Calculated properties

Q: What does hybrid DFT (HSE06) give for ZrHf$_2$N$_2$ (space group R3m) (under 5 GPa)?
A: The calculated E$_g$ is 0.00 eV.

Task: estimate the DFT (r2SCAN) result for Al$_3$Cu$_2$Ni$_2$ (space group I4mm) (biaxially strained by +1.2% in the (001) plane).
Answer: ε$_⊥$ (normal to the (001) plane) -1.697 %

Task: estimate the HSE12s result for WMnPbO$_6$ (space group P312) (↑↑ spin arrangement).
Answer: magnetic moment per atom 0.33 μB per atom

Q: What does LDA+U give for HgZn$_2$Se$_2$Te (space group Cm)?
A: The electron effective mass m* is 0.05 m_0.

Task: estimate the MACE-MPA-0 (machine-learned potential) result for BiCu$_3$Te$_4$ (space group I$\bar{4}$2m).
Answer: Voigt–Reuss–Hill shear modulus 7.68 GPa, Young's modulus (Voigt–Reuss–Hill average) 21.66 GPa, C11 46.90 GPa, C12 35.93 GPa, C13 36.23 GPa and C33 49.21 GPa

Task: estimate the DFT-PBEsol result for Ag4SeO5 (space group I4/m).
Answer: electronic DOS in a window of about ±0.2 eV centered on the Fermi energy 0.411 states/eV per atom

Q: What does TPSS give for Pd$_5$MnSi (space group P4/mmm) (biaxially strained by +3.6% in the (001) plane)?
A: The mean atomic volume is 15.4 A^3/atom.

Q: What does PBE0 give for AuIrS$_4$ (space group P2/m)?
A: The mean atomic volume is 18.8 A^3/atom.

Q: What does DFT (r2SCAN) give for Ag$_8$Ni (space group I4/mmm) (shear strain of +6.75% between the [001] and [100] directions)?
A: The calculated E$_g$ is 0.00 eV.

Task: estimate the BEEF-vdW result for VCu$_3$Se$_4$ (space group Imm2) (remark: doubtful: it includes the strain energy of another functional's geometry).
Answer: E$_f$ -0.31 eV atom⁻¹

Q: What does EAM (force field) give for Al$_2$Cu$_3$PdZr$_2$ (space group P3m1)?
A: The lowest zone-center optical phonon frequency (negative if imaginary) is 80.00 1/cm.

Task: estimate the hybrid DFT (HSE06) result for Al$_5$CuAgPt (space group P3m1).
Answer: calculated E$_g$ 0.00 eV

Q: What does MS0 give for CrGa (space group Pm-3m) (+1.6% uniaxial strain along [111], other dimensions held)?
A: The magnetic moment per atom is 0.00 μB per atom.

Task: estimate the DFT-PBEsol result for PbMgKCs (space group Amm2).
Answer: transverse acoustic velocity v$_T$ in polycrystalline form 1.169 km/s and Debye temperature Θ$_D$ from the average sound velocity 110.7 K

Q: What does PBEsol+DMFT give for GaRu$_3$C (space group Pm$\bar{3}$m)?
A: The calculated E$_g$ is 0.00 eV.

Q: What does PBEsol+D3 give for Cs$_3$PSeS$_2$ (space group Cm) (ordering with Cm symmetry, 33% of pairs unlike) (remark: doubtful: it includes the strain energy of another functional's geometry)?
A: The E$_f$ is -1.19 eV atom⁻¹.